hybrid DFT (HSE06) gives In incorporated on the Ga sublattice (site 2 of 5) in Ba2 Cu1 Ga7 [Cmm2] (substitution level 1/21) a substitution energy E_sub of 0.19 eV.
r2SCAN+rVV10 gives Ga incorporated on the Ge sublattice (site 1 of 2) in ordered Ge0.375Si0.625 [I-42m] (substitution level 1/12) a substitution energy E_sub of 0.54 eV.
DFT-PBEsol predicts that Mg incorporated on the Mo sublattice in Mo1 P1 [P3m1] (substitution level 1/18) has a substitution energy E_sub of 1.83 eV.
DFT-PBEsol predicts that Pd incorporated on the Cu sublattice in Cu1 Pt2 Zn1 [P4/mmm] (substitution level 1/8) has a substitution energy E_sub of 0.44 eV.
SevenNet-0 (machine-learned potential) gives Au incorporated on the Cu sublattice in Cu1 Sb3 Zr5 [P6_3/mcm] (substitution level 1/4) a substitution energy E_sub of -0.09 eV.
r2SCAN+SOC predicts that Al incorporated on the Si sublattice in Hf2 Pd1 Si2 [Immm] (substitution level 1/16) has a substitution energy E_sub of 0.88 eV.
SevenNet-l3i5 (machine-learned potential) gives Au incorporated on the Cu sublattice in Ba2 Cu1 Ir1 [R3m] (substitution level 1/7) a substitution energy E_sub of -0.56 eV.
DFT-PBEsol predicts that Si incorporated on the N sublattice (site 2 of 4) in ordered Y3Sc0.5Ga0.5N4 [R-3m] (substitution level 1/24) has a substitution energy E_sub of 6.05 eV.
r2SCAN+SOC gives Li substituting for Pd in BaPdGa6 [P4/mmm] (1 in 4) a substitution energy E_sub of 1.38 eV.
SevenNet-l3i5 (machine-learned potential) gives Cs incorporated on the Ba sublattice (12-fold site) in Ba3 O9 Ti4 [R-3m] (substitution level 1/6) a substitution energy E_sub of 1.99 eV.
DFT (r2SCAN) predicts that N incorporated on the O sublattice (site 2 of 2) in O6 V1 Y3 [R-3] (substitution level 1/24) has a substitution energy E_sub of 3.42 eV.
DFT (LDA) predicts that Te incorporated on the Zn sublattice in ZnGeO3 ilmenite (substitution level 1/8) (remark: doubtful: it includes the strain energy of another functional's geometry) has a substitution energy E_sub of 5.48 eV.